Calculated properties

CdZn5TeS2Se3 in Cm / PBE (remark: doubtful: it includes the strain energy of another functional's geometry) / mixing energy relative to CdZn5S3Se3 and CdZn5Te3Se3 in the Cm structure: 14.56 meV per atom